{"formula": "Ir2CoPt", "sg": "P4mm", "case": "Rh-for-Co substitution, 1-in-8 replacement", "xc": "PBEsol+DMFT", "max. long-lived d moment (PM state) [μB]": 0.742, "highest instantaneous on-site magnetic moment of the d electrons [μB]": 1.635}
{"formula": "ordered W1.5Mo0.5Cr(110) surface", "sg": "P4/mmm", "case": "8.6 Å thick film", "xc": "BLYP", "electron work function [eV]": 4.05}
{"formula": "Ag7Zn2Ga2(010) surface", "sg": "Imm2", "case": "5.9 Å thick film", "xc": "PBEsol", "theoretical E_gap [eV]": 0.00}
{"formula": "Hf2Ge(101) surface", "sg": "I4/mcm", "case": "6.1 Å thick film", "xc": "MS-B86bl", "D(E) averaged from about 0.2 eV below to about 0.2 eV above EF [states/eV per atom]": 0.897}